Simulation summary

One impact of a neutral 25 eV Br atom on (2×1)-reconstructed silicon (100) surface with one bromine atom bonded to each dimer atom (incident along the surface normal, aim point 0.1 Å from the topmost Si, trajectory 0.77 Å from Br (2.1 Å above the top) and 0.10 Å from a top Si, T = 0 K) was studied in r2SCAN+rVV10 on r2SCAN geometries (remark: not checked against measurements; one trajectory, not a mean), where its permanent energy change from the Br impact (relaxed slab with the Br and any ejected species at rest, vs. untouched slab and free projectile) equals 4.13 eV.

Within HSE, the Sc$_{\mathrm{C}}$ defect in cubic diamond (carbon) (charge 0, spin 1/2, about Cs symmetry, nucleus: Sc with 12 C at 1.86 to 2.64 Å, part of the defect, 1.86 Å from the atom with the most spin) (remark: not checked against measurements) is found to have a ⁴⁵Sc quadrupolar coupling constant C$_{Q}$ of 14.2 MHz and an asymmetry parameter η of 0.24.

An O atom (bonded to 2 In, 1 Ga and 1 Zn; 2.96 Å from the defect) at interstitial H (charge +1; as a hydroxyl; nearest metals In at 2.5 Å, In at 2.5 Å, In at 2.7 Å, Zn at 3.0 Å and In at 3.3 Å) in amorphous phase of In-Ga-Zn-O with 2:1:2 cation stoichiometry was studied in HSE06 on r2SCAN geometries (remark: such values missed their lab check; a learned potential made the glass), where its NQCC C_Q for ¹⁷O equals 3.85 MHz.

Within transition-state theory on rev-vdW-DF2//r2SCAN+rVV10, the reaction TiCl4 → TiCl3* + Cl* (dissociative adsorption) on bare monoclinic HfO$_{2}$($\bar{1}$11) (computational cell spanning 1.31 nm^2) (remark: r2SCAN+rVV10 missed its lab check on barriers) is found to have a log10 k for the surface reaction of the adsorbed reactant (k in s⁻¹, 100 °C) of 6.9, a log10 k for the surface reaction of the adsorbed reactant (k in s⁻¹, 200 °C) of 8.1, a log10 k for the surface reaction of the adsorbed reactant (k in s⁻¹, 300 °C) of 8.8 and a log10 k for the surface reaction of the adsorbed reactant (k in s⁻¹, 400 °C) of 9.3.

a bilayer of ZrSSe (S-Zr-Se from the bottom) on ZrSSe (Se-Zr-S from the bottom) in AcB BaC stacking (stacking written from the bottom layer up, anion sites capitalized) was studied in optB86b-vdW (remark: not checked against measurements; sensitive to the choice of valence shells), where its E$_{rel}$ (reference: AcB CbA stacking) equals 48.37 meV per unit cell and its d$_{int}$ (distance between the layers' facing atomic planes) equals 3.451 Å.

A C atom (in C4H10Al; bonded to 2 H, C and Al; one of 2 alike) of the adsorbed product of the step O-H* + AlEt3 → O-AlEt2* + C2H6 on ZrO$_{2}$(001) (monoclinic, hydroxylated, bridging OH at 7.5 nm⁻²) (adsorbed at a surface density of 0.93 × 10¹⁴ per cm²) was studied in r2SCAN ΔSCF on r2SCAN+rVV10 geometries (remark: not checked against measurements; the product may have lower forms), where its C 1s core-level shift vs. C bonded to 2 H, C and Al in gas-phase Al(C2H5)3 equals -1.36 eV, its initial-state C 1s CLS referenced to C bonded to 2 H, C and Al in AlEt3 vapor equals -0.42 eV and its ΔBE_FS of C 1s relative to C bonded to 2 H, C and Al in gaseous TEAl equals -0.94 eV.

Within r2SCAN+rVV10, the nonpolar orthorhombic Pbcn polymorph of HfO$_{2}$ at an Al cation fraction of 12.5% and a compensating O-vacancy site fraction of 3.12% (film constrained in plane to the (001) net of the polar phase, biaxially strained by 0%, own lowest-energy orientation, alloy modeled by one Hf$_{28}$Al$_{4}$O$_{62}$ SQS) is found to have an average QTAIM atomic charge of Al of 2.59 e, an average QTAIM atomic charge of Hf of 2.73 e and an average QTAIM atomic charge of O of -1.40 e.

Within r2SCAN+rVV10, a cluster of 3 Ti atoms on α-cristobalite SiO$_{2}$(101) terminated by 2.4 OSi(CH3)3 and 2.4 OH groups per square nanometer (energetically preferred flat adsorption geometry) (remark: may include a change of the surface itself; an atom lies within the surface; the flat form may be barely stable, or a saddle) is found to have a shortest Ti-Ti distance in the cluster of 2.27 Å, a shortest distance to a surface H atom of 2.08 Å, a net Bader charge of the cluster of 2.03 e, a total Hirshfeld spin moment of the cluster of 0.2 Bohr magnetons and a binding energy of the cluster to the surface, relative to the free cluster in the same frozen geometry (positive if bound) of 2.83 eV.

Within HISS, interstitial Ga near the amorphous-SiO$_{2}$-on-amorphous-InGaZnO$_{4}$ interface (model 2) (2.3 Å into the amorphous SiO2 from interface 2, bonded to 4 O at charge +3, bonded to 1 O at charge +1, Fermi level at the VBM of amorphous InGaZnO4, against α-Ga) (remark: one site in one model; a hybrid's energy for a metal is a doubtful reference; not checked against measurements) is found to have an E$_{f}$ (q = +1) of -2.59 eV.

a vacancy on the Ga site near the interface of Al$_{2}$SiO$_{5}$ and GaN (0001) (1.5-Å depth in GaN relative to interface 2, (000$\bar{1}$) (N-polar) GaN face adjoining Al$_{2}$SiO$_{5}$, bonded to 4 N atoms) was studied in r²SCAN (remark: one site in one model; shallow levels aren't counted; the defect moves or rebonds away from this site; includes a wider rearrangement of the stack), where its preferred charge state in the p-type limit (Fermi level at the GaN VBM) equals 3 e and its equilibrium charge state with E$_{F}$ at the conduction band edge of GaN equals -2 e.

A Cl atom (in Cl3Ga; bonded to Ga, and to Si of the surface) of reacted GaCl3 (inserted into a surface Ge-Si bond) on Si0.5Ge0.5(100)-(2×1), with one H on each dimer atom (coverage 0.82 per nm²) was studied in PBEsol ΔSCF on r2SCAN+rVV10 geometries (remark: its lab check passed, but had no case like this; one random arrangement of the alloy; other products may be lower), where its binding energy E$_{b}$ of the chlorine 2p3/2 level with respect to the vacuum level of the surface without adsorbates (calibrated to one measured line) equals 204.34 eV.

The reaction Sn* + 4 F* + 3 CH3SH(g) → Sn vacancy + SnF(SCH3)3(g) + 3 HF(g) at a top Sn atom (originally bonded to 5 O and 1 F) on fluorinated rutile SnO$_{2}$(110) (9.3 F/nm²) (in-plane supercell area: 1.29 nm2) was studied in RPBE//r2SCAN+rVV10 (remark: r2SCAN+rVV10 missed its lab check on which materials etch; sensitive to the slab's thickness), where its net reaction energy per atom removed equals 2.24 eV.

Pd diffusion along the Σ11 (113)[1$\bar{1}$0] symmetric tilt grain boundary in fcc Cu was studied in r²SCAN (remark: this method missed its lab check), where its E$_{a}$ along [1$\bar{1}$0], with any defect formation energy included equals 1.38 eV, its E$_{a}$ along [33$\bar{2}$], with any defect formation energy included equals 1.85 eV, its change in diffusion activation energy from bulk to boundary (direction of lowest activation energy) equals -0.69 eV and its minimum Q$_{gb}$ plus segregation energy, relative to lattice diffusion equals -0.82 eV.

Co at the Ir(111)/TaN(0001) coincidence interface with N-terminated WC-type TaN (area per solute 1.02 nm², supercell with 16:13 surface cells, rotation angle 13.9°, in-plane strains in TaN of 2.7% and 2.7%) was studied in RPBE (remark: not checked against measurements; an idealized interface, with no sites tried inside the TaN), where its segregation energy at the preferred site with respect to the substitutional position in bulk Ir (negative = exothermic) equals -0.31 eV.

Cu(acac)2* → Cu(CH$_{3}$C(O)CHC(CH$_{2}$)O)(acac)* + H* (acac = acetylacetonate) on the Al-terminated θ-CuAl$_{2}$(001) face with a preadsorbed CH$_{3}$CH(CH$_{2}$)CH$_{3}$ layer of 2.7 per nm² (1.83 nm² cell, acac: acetylacetonate) was studied in harmonic transition-state theory on r2SCAN+rVV10//rev-vdW-DF2 (remark: the same calculation in rev-vdW-DF2 missed its lab check on clean surfaces' barriers; the surface itself rearranges; the layer rearranges into a higher form than its reference, and a lower one may exist; it may split as it lands; the search may have missed a lower arrangement of the layer; may be too fast, as any rise to the separated fragments isn't counted), where its log₁₀ of the forward rate constant k$_{f}$ (s⁻¹) at 200 °C equals 3.7.

Within PW6B95-D3(BJ)//ωB97X-D3(BJ), the gas-phase oxidative addition Rh(EtCp) + HF → RhH(EtCp)F (remark: the same calculation in ωB97M-V missed its lab check on transition metals' reaction enthalpies) is found to have a reaction enthalpy ΔH$_{r}$ (298 K) of -114.6 kJ/mol.

C occupying one Si site near the interface between (11$\bar{2}$0)-oriented 4H-SiC and its SiO$_{2}$ overlayer (in 4H-SiC, d = 2.3 Å from interface 1, site CN = 4 (C)) was studied in HSE (remark: one site in one model; one charge is only metastable; this method missed its lab check), where its position of the +1/0 charge transition level relative to the valence-band maximum of 4H-SiC equals -0.34 eV, its +1/0 transition level below the CBM of 4H-SiC equals 3.47 eV, its defect level (+1/0) above E$_{V}$ of a-SiO$_{2}$ equals 2.06 eV and its (+1/0) charge transition level below the CBM of amorphous SiO$_{2}$ equals 5.41 eV.

aqueous-phase oxidation by the ClO⁻ anion of the Si–H bond in SiGe modeled as a SiH(GeH$_{3}$)$_{2}$–H cluster (extra explicit H2O: 3, etchant: 1 mol/L, reaction type: multistep oxidation) was studied in r2SCAN-D4/SMD//B3LYP-D4 (remark: this method missed its lab check; only the oxidant's O transfer was searched, and its Cl transfer may be much faster), where its Gibbs free energy of activation ΔG‡ at 25 °C for the greatest climb from the reactants or any previously reached minimum equals 46.0 kJ/mol and its log10(k$_{Eyring}$/s⁻¹) per bond at 25 °C with 1 mol/L etchant equals 4.7.

Li$_{\mathrm{Ga}}$–Zn$_{\mathrm{Ga}}$ in monoclinic gallia (charge 0, spin 1/2, on the Ga site with 4 O at a mean 1.84 Å and the Ga site with 4 O at a mean 1.84 Å, about C1 symmetry, nucleus: Ga with 4 O at 1.82 to 1.87 Å, 1.87 Å from the atom with the most spin) was studied in PBEsol on HSE06 geometries, where its C$_{Q}$(⁶⁹Ga) equals -16.0 MHz and its integrated spin magnetization in the atom's Voronoi volume equals -0.003 electrons.

A surface Co atom (bonded to 7 Si, and to I and Ti of the adsorbate; 0.4 Å below the adsorbate-free surface's top heavy atom; one of 2 alike) beside reacted TiI4 (split into I3Ti (on Co and Si) and I (on Co and Si)) on adsorbate-free (111) surface of CoSi$_{2}$ with Si/Co/Si as its top three atomic layers (adsorbed at a surface density of 0.91 × 10¹⁴ per cm²) was studied in RPBE ΔSCF on r2SCAN+rVV10 geometries (remark: its lab check passed, but had no case like this; its calibration, in a metal, may not carry over; other products may be lower), where its Co 2p3/2 binding energy (referenced to the Fermi level, calibrated to one measured line) equals 778.48 eV.

An O atom (bonded to 1 Ga and 3 Zn; 2.79 Å from the defect) at an O vacancy with one H 2.2 Å away (charge -1; as H on metal; the missing O was bonded to 2 Ga and 1 Zn; the metals nearest to the vacant site are Ga at 1.6 Å, Ga at 1.6 Å, Zn at 2.1 Å, Ga at 3.2 Å and Zn at 3.4 Å) in amorphous InGaZnO4 (cooled at 3 K/ps) was studied in r²SCAN (remark: such values missed their lab check; a learned potential made the glass; metals trap two of the electrons, and in HSE06 such forms are almost never as stable as charge +1), where its NQCC C_Q for ¹⁷O equals 2.24 MHz and its electric field gradient asymmetry parameter equals 0.88.

Within CCSD(T)//ωB97X-D3(BJ), the gas-phase dissociative ionization e⁻ + WI6 → WI5⁺ + I + 2 e⁻ (remark: not checked against measurements; some of this molecule's thresholds have a large triples correction; a ground state's spin is unsure; the neutral has a lower form) is found to have a thermodynamic threshold (T = 0 K) of 8.32 eV.

gaseous SnCl3(hfac) (name: trichloro(hexafluoroacetylacetonato)tin) was studied in ωB97X-D3(BJ), where its smallest angle between Sn–Cl and Sn–O bonds at the same Sn atom equals 84 degrees, its widest Cl–Sn–O angle equals 169 degrees and its O–Sn–O angle equals 80 degrees.

Within PBEsol ΔSCF on r2SCAN geometries, Zr$_{\mathrm{Sc}}$–Va$_{\mathrm{O}}$ in C-type scandium(III) oxide (charge +1, on the Sc site with 6 O at 2.08 to 2.16 Å, atom: O with 1 Zr at 2.09 Å and 3 Sc at 2.12 to 2.18 Å, 2.1 Å from the defect) (remark: such values missed their lab check) is found to have an O 1s BE shift vs. pristine crystal of 0.49 eV.